Cd4BeTe5 [Imm2] by PET-MAD-S 1.6 (machine-learned potential) => formation energy -0.5 eV atom⁻¹